Within rev-vdW-DF2 with HSE06 band edges, argon at an interstitial site (Arᵢ) in rutile MgF₂ (space group P4₂/mnm, No. 136) (with the pure elements as reservoirs) (remark: a lower state may be missing; not checked against measurements) is found to have a formation energy for E_F in the middle of the band gap of 4.78 eV and a lowest-formation-energy charge state at midgap of 0.00 e. gas-phase ligand exchange between PtF₆ and Al(CH₃)₂Cl to form PtClF₅ and Al(CH₃)₂F was studied in CCSD(T)//ωB97X-D3(BJ) (remark: not checked against measurements; strong spin-orbit coupling is left out), where its enthalpy of reaction at 298 K equals -106.7 kJ mol⁻¹. An aluminum–carbon defect pair (AlSi–CSi) in 4H-SiC (in its lowest form at each charge) was studied in hybrid DFT (HSE06) (remark: not checked against measurements), where its P_min (q = 0), lowest principal value of the elastic dipole tensor P_ij (P > 0 for expansion) equals -12.6 eV, its intermediate principal elastic dipole component, charge 0 (sign convention: positive = expansive) equals -8.3 eV and its elastic dipole tensor, max. principal value (q = 0, > 0 for expansion) equals -6.6 eV. The removal of one surface atom as GaCl3(g) on GaN(10-10), with one NH2 on each top Ga and one H on each top N, after adsorbing 6.1 HCl per nm² (0.99 nm² cell) was studied in rev-vdW-DF2//r2SCAN+rVV10 (remark: not checked against measurements; an upper bound), where its energy of removal at the most favourable site found, using surface ligands where any are needed equals 3.44 eV. water-induced In–P bond scission in aqueous In(OH)₂(H₂O)-PH₂ (a molecular model of InP) (4 further explicit waters, in pure water, hydrolysis) was studied in LC-ωPBE-D3(BJ)/SMD//B3LYP-D4 (remark: this method missed its lab check; in ωB97M-V/SMD it lies below a neighboring minimum, so is no barrier from that side; includes the metal's uptake of water; the metal may hold too few waters), where its Gibbs free energy change ΔG on going from the separated reactants to the second TS (In–P scission) at 25 °C equals 23.8 kJ mol⁻¹. An O atom (bonded to 4 In at 2.15 to 2.30 Å) in amorphous oxide of In and Zn in the atomic ratio 2:1 (defect-free, quenched sample 8) was studied in HSE06 on r2SCAN geometries (remark: such values missed their lab check; a learned potential made the glass; the sign means little, as η is near 1), where its ¹⁷O quadrupolar coupling constant C_Q equals -2.32 MHz. Within PBE0-D3(BJ)/SMD//B3LYP-D4, the aqueous cleavage of the Si-C bond of Si(OH)3-CH3 (a cluster model of a low-k organosilicate) by acid hydrolysis with H3O⁺ (1 further explicit water, etchant at 1 mol/L, dissociative path) (remark: this method missed its lab check; in ωB97M-V/SMD it lies below a neighboring minimum, so is no barrier from that side; with so few waters the separated reactants lie too high, so the etchant seems too reactive) is found to have a Gibbs free energy of the second transition state (H transfer) relative to the separated reactants at 25 °C of 130.0 kJ mol⁻¹. Within ωB97X-D3(BJ), the abstraction reaction SiF₄ + GeH₃ → SiF₃ + GeH₃F in the gas phase is found to have a Ge-F bond length in the second product (bond formed by the reaction) of 1.75 Å, a Mayer bond order of the new Ge-F bond in the second product of 0.92 and a Hirshfeld partial charge q(Ge) in the second product of 0.41 e. the gas-phase dissociative ionization e⁻ + W(CO)4(py) → W(CO)3(py)⁺ + CO + 2 e⁻ (py: pyridine) was studied in r2SCAN-D4//ωB97X-D3(BJ) (remark: not checked against measurements), where its thermodynamic threshold energy at 0 K equals 8.98 eV. Within DFT (r2SCAN), fluorine at an interstitial site (Fᵢ) in hexagonal VN (space group P6̄m2, No. 187) (most stable site, F next to 3 V and 6 N) is found to have a Bader charge on F of -0.66 e and a Bader atomic volume of fluorine of 6.0 Å^3. Within hybrid DFT (HSE06), an yttrium–yttrium defect pair (YHf–YHf) in hafnon (HfSiO₄) (charge 0, spin 1, about C2h symmetry, nucleus: Y with 8 O at 2.13 to 2.45 Å, part of the defect, 2.35 Å from the atom with the most spin, mean of 2 alike) (remark: the isotropic part lacks core polarization) is found to have a smallest-magnitude principal value of the ⁸⁹Y hyperfine tensor of 3.31 MHz, an intermediate-magnitude principal value of the ⁸⁹Y hyperfine tensor of 3.34 MHz and a ⁸⁹Y principal hyperfine coupling constant (largest in magnitude) of 3.59 MHz. A magnesium–vacancy defect pair (MgAl–VN) in AlN (charge -1, spin 1/2, about Cs symmetry, nucleus: Al with 3 N at 1.90 to 1.94 Å, 3.12 Å from the atom with the most spin, mean of 2 alike) was studied in r2SCAN on HSE06 geometries, where its ²⁷Al C_Q equals 5.05 MHz and its Voronoi spin population of the atom equals 0.131 electrons. Within r2SCAN+rVV10, the etch step (*Si)3SiBr + Cl(g) → Si-Cl-Si, with the radical bridging the two atoms whose bond has parted (Cl• breaking the Si-Si back bond) on mono-Br-terminated Si(111), one Br per top-layer Si (1.15 nm² cell) (remark: this method missed its lab check on barriers; a higher saddle may lie on the way; a lower path may exist; any barrier to the etchant's arrival is left out; semilocal DFT tends to lower or remove radicals' barriers; the gas has taken charge in one state, which semilocal DFT tends to put too low; the saddle covers only a later part of the step) is found to have an activation energy from the adsorbed state of 1.11 eV. breakdown of (CH₃)₂NNH₂* into N(CH₃)₂* and NH₂* on an Rh(111) surface carrying a preadsorbed F layer of 9.9 atoms per nm² (1.01 nm² cell) was studied in harmonic transition-state theory on rev-vdW-DF2 (remark: this method missed its lab check on clean surfaces' barriers; the barrier may be too high, as the path starts above the reactants' lowest state; any barrier to entering the layer is left out; may be too fast, as any rise to the separated fragments isn't counted), where its log₁₀ of the reaction probability per gas-surface collision at 300 °C, without blocking by the layer equals 0.0. Mgᵢ migration in tetragonal MoSi₂ (space group I4/mmm, No. 139) was studied in RPBE on r2SCAN geometries (remark: not checked against measurements), where its activation energy for migration within the (001) plane equals 1.85 eV and its upper bound on the barrier to 3D long-range migration, E_m equals 3.51 eV. Within DFT (r2SCAN), substitutional carbon (C_O) with additional hydrogen near the a-SiO₂/a-InGaZnO₄ heterointerface (6.7 Å into the amorphous InGaZnO4 from interface 2) (remark: one site in one model; the passivant doesn't stay bonded at the defect; its depth differs with its charge; this method missed its lab check) is found to have an equilibrium O-H bond length, charge state +7 of 0.973 Å, a harmonic O-H stretch wavenumber, charge state +7 of 3587 cm^-1, a fundamental O-H stretch frequency (anharmonic), charge state +7 of 3367 cm^-1, a harmonic O-D stretch wavenumber at charge state +7 of 2611 cm^-1 and an anharmonic ν(O-D), q = +7 of 2495 cm^-1. Within DFT (r2SCAN), substitutional C on the P site at the In-core 30° Shockley partial in cubic InP (space group F4̄3m, No. 216) (Burgers vector 1/6⟨112⟩, line along ⟨110⟩, glide plane (111), core structure: glide set, with its core atoms paired along the line, one defect per 16.7 Å of line) (remark: not checked against measurements; includes the potential of a charged line, which depends on the cell) is found to have an ε(+1/-1) − E_VBM,bulk at the core of 0.89 eV. Within hybrid DFT (HSE06), a Si dangling bond (backed by three Si) with added SH near the interface of HfO2 on Si(001) (0.7 Å into the Si from interface 2, the lower (001) face of Si against HfO2) (remark: one site in one model; the site was built around H, so may be tight; a lower structure may be missing; the passivant also bonds to other atoms; a nearby site is lower; a lower state of another sort isn't counted; its depth differs with its charge; not checked against measurements) is found to have a passivation reaction energy (negative if exothermic) exchanging atoms with orthorhombic S8 and H2 molecules (Fermi level at mid-gap of Si) of -1.73 eV and an E(products) − E(reactants) for passivation by H₂S yielding 1/2 H₂, with ε_F at silicon midgap of -1.31 eV. [La(C₂H₄NO₂)(OH)(H₂O)₇]⁺(aq) (tricapped trigonal prismatic, singlet, ligand bound by 1 carboxyl O; ligand, in any protonation state: glycinate) was studied in B3LYP-D4/C-PCM with no outer waters, where its distance from the La center to the coordinated carboxyl oxygen equals 2.554 Å, its La–O_OH distance equals 2.539 Å, its shortest La–O(aqua) bond length equals 2.607 Å and its largest La–O_w bond distance equals 2.815 Å. Within r2SCAN on HSE06 geometries, a chlorine–strontium defect pair (ClO–SrZr) in monoclinic ZrO₂ (charge -2, spin 1/2, on the O site with 3 Zr at a mean 2.09 Å, about C1 symmetry, nucleus: Zr with 7 O at 2.05 to 2.27 Å, 5.57 Å from the atom with the most spin) (remark: hardly checked against measurements for such a metal; much of the isotropic part may be the PAW potential's error; the isotropic part is numerically unsure by about 3 MHz; the orbital term is left out, and may be large; the isotropic part lacks core polarization; in a test radical the isotropic part was over 25% off the all-electron value) is found to have an a_iso(⁹¹Zr) of -5.01 MHz. Within r2SCAN molecular dynamics, one impact of a neutral 50 eV Xe atom on bare monoclinic HfO₂(1̄11) slab (incident along the normal, on a line that passes 0.80 Å from O 1.2 Å below the top and 1.59 Å from Hf 1.2 Å below the top, slab at 0 K, depths below the host's highest atom, negative above it) (remark: one trajectory, not a mean) is found to have a slab kinetic energy at 536.6 fs of 10.23 eV. A Ga atom (bonded to 4 O; 2.64 Å from the defect) at an O vacancy holding two H (charge +2; as one H on metal and a hydroxyl; the missing O was bonded to 2 Ga and 1 Zn; nearest metals Ga at 1.9 Å, Ga at 2.2 Å, Zn at 2.6 Å, Ga at 3.0 Å and Ga at 3.6 Å) in amorphous indium gallium zinc oxide with an atomic ratio of In:Ga:Zn = 1:4:1 was studied in HSE06 on r2SCAN geometries (remark: such values missed their lab check; a learned potential made the glass), where its C_Q (e²qQ/h) of ⁷¹Ga equals 12.0 MHz. An O atom (bonded to 2 In and 1 Zn; 2.85 Å from the defect) at an O vacancy holding one H (charge -1; as H on metal; the missing O was bonded to 3 In and 1 Zn; nearest metals In at 1.8 Å, In at 2.2 Å, Zn at 2.2 Å, In at 2.3 Å and Zn at 3.7 Å) in amorphous indium gallium zinc oxide with an atomic ratio of In:Ga:Zn = 2:1:2 was studied in DFT (r2SCAN) (remark: such values missed their lab check; a learned potential made the glass; it may ionize in a larger cell; metals trap two of the electrons, and in HSE06 such forms are almost never as stable as charge +1), where its ¹⁷O quadrupolar coupling constant C_Q equals 5.97 MHz and its η_Q equals 0.24. Within r2SCAN on HSE06 geometries, a chlorine–gallium defect pair (ClO–GaAl) in α-Al₂O₃ (charge 0, spin 1/2, about C1 symmetry, nucleus: O with 3 Al at 1.81 to 1.91 Å, 2.47 Å from the atom with the most spin) (remark: this charge is never the stable one; in a test radical the isotropic part was over 25% off the all-electron value) is found to have a ¹⁷O Fermi contact term of -18.1 MHz and an anisotropic ¹⁷O hyperfine coupling constant b (A∥ = a + 2b) of -2.99 MHz. the thermal Cu(hfac)2/HCOOH ALD process for Cu on Cu(111) (doses: 10 Pa for 2 s then 100 Pa for 10 s, with 5 s purges, hfac: hexafluoroacetylacetonate) was studied in a mean-field microkinetic model on optB88-vdW//rev-vdW-DF2 (worse than guessing on published processes) (remark: this model missed its lab check; the precursor already loosens a ligand as it lands; the model has no sink for the precursor's carbon, so any that stays limits growth; the window has gaps), where its bottom of the ALD process temperature window, scan of 50–400 °C equals 50 °C. A C atom (in C2H5; bonded to 2 H and C, and to Si of the surface) of reacted AlEt3 (split into C4H11AlO (with OH from the slab, with no bond to the surface) and C2H5 (on Si)) on dimerized (100) face of Si₀.₅Ge₀.₅, each dimer carrying OH on its silicon atom and H on its germanium atom, with the OH groups zigzagging from side to side along the row (coverage 0.82 per nm²) was studied in PBEsol ΔSCF on r2SCAN+rVV10 geometries (remark: its lab check passed, but had no case like this; one random arrangement of the alloy; other products may be lower), where its binding energy E_b of the carbon 1s level with respect to the vacuum level of the surface without adsorbates (calibrated to one measured line) equals 288.79 eV. Within optB88-vdW//rev-vdW-DF2, the reaction Ru(cymene)(tmm)* → Ru(cyclo[C(CH(CH3)2)CHCHC(CH2)CHCH])(tmm)* + H* on Ru(0001) precovered with 7.5 O per nm² (1.59 nm² cell, cymene: p-cymene, tmm: trimethylenemethane) (remark: the same calculation in rev-vdW-DF2 missed its lab check on clean surfaces' barriers; the barrier may be too high, as the path starts above the reactants' lowest state; any barrier to entering the layer is left out) is found to have an E_TS relative to the gas-phase reactant of -0.81 eV. Within DFT-PBEsol, the band of the Hf-O stretch of OH bonded to Hf (the highest in wavenumber of 3 such; one mode per cell) at the reacting site after the step O-HfCl(OH)2* + H2O → O-Hf(OH)3* + HCl (earlier: HfCl4 binds at O-H and loses Cl as HCl, then H2O replaces the grafted group's Cl with OH, releasing HCl (twice)) on α-cristobalite SiO₂(101) surface with 4.9 single silanol groups per nm² (1.6 nm² cell) (remark: not checked against measurements; the product may have lower forms; less sure, as it couples to atoms that were held) is found to have an out-of-plane IR intensity per cell of 86 km/mol. Within rev-vdW-DF2 on r2SCAN+rVV10 geometries, the reaction W-O + H2S → W-SH + H-O of one molecule with one W-O bond in WO₃ glass (at one 1.93 Å bond picked as typical, with the attacked W bonded to 6 O, and the leaving O to 2 W at an angle of 109° to the bond) (remark: barely checked against measurements; a learned potential made the glass; its cells are open ones, with large voids; probably about 0.2 eV too low, to judge by coupled cluster on molecules; the search is unsure in glasses with a metal; the attacked bond doesn't fully break; a higher saddle may lie on the way) is found to have a transition-state energy relative to the gas-phase molecule and pristine glass of 0.65 eV and an energy barrier relative to the most stable pre-reaction complex at the bond of 1.11 eV. Within r2SCAN molecular dynamics, the recoil ejection of Ru from the surface of clean RuAl(110) (kick along the outward normal to the Ru atom, which has 4 Ru-Ru and 6 Ru-Al bonds to the surface and is outermost, 1.00 nm² cell at 0 K, one trajectory after a recoil of 7.863 eV) is found to have a Ru height change z(153.13 fs) − z(0) of 3.54 Å and a Ru height change z(203.77 fs) − z(0) of 4.03 Å. The ligand transfer F* + Si(CH3)4 → CH3* + SiF(CH3)3, which hands CH3 to the added Ga atom (originally bonded to 6 F) on (011̄2) surface of GaF₃ with one extra GaF₃ unit (2.01 nm² cell) was studied in ωB97M-V//r2SCAN+rVV10 (remark: not checked against measurements; a surface atom is also pulled from its site), where its energy change from the separated reactants to the products as adsorbed, desorption not included equals -2.19 eV. Within RPBE, a single Au adatom on Mo(100) (remark: the same calculation in r2SCAN+rVV10 missed its lab check on metal adatoms) is found to have an adsorption energy referenced to the isolated gas-phase atom (negative if bound) of -3.450 eV.